Computed values

| Crystal | Space group | Functional | Electron effective mass m* [m_e] |
|---|---|---|---|
| monoclinic C₁₂H₁₉Cl₃O₂ | P2₁, #4 | r²SCAN+rVV10 | 12.00 |
| monoclinic Hg₂CdTe₃ | Cc, #9 | HSE06 with spin–orbit coupling | 0.03 |
| orthorhombic LaCuSnTeSe₂ | Cmcm, #63 | r²SCAN+rVV10 | 0.59 |
| rhombohedral Li₂CrPoO₆ | R3, #146 | r²SCAN | 3.90 |
| cubic Rb₂MnSnCl₆ | Fm-3m, #225 | r²SCAN+U+rVV10 | 0.55 |
| K3PuSi2O7 | Cmcm | r²SCAN | 1.30 |
| monoclinic SrYCuTe₃ | P2₁/m, #11 | r²SCAN+rVV10 | 0.44 |
| monoclinic BaCuCl₃ | P2₁/c, #14 | r²SCAN+rVV10 | 0.82 |
| orthorhombic Rb₂CuP | Cmcm, #63 | r²SCAN+rVV10 | 0.44 |
| triclinic CsGaCl₃ | P-1, #2 | r²SCAN+rVV10 | 1.30 |
| monoclinic SmHoY₂N₄ | P2/m, #10 | r²SCAN | 0.20 |
| tetragonal Na₂HgSiS₄ | I-4, #82 | r²SCAN+rVV10 | 0.37 |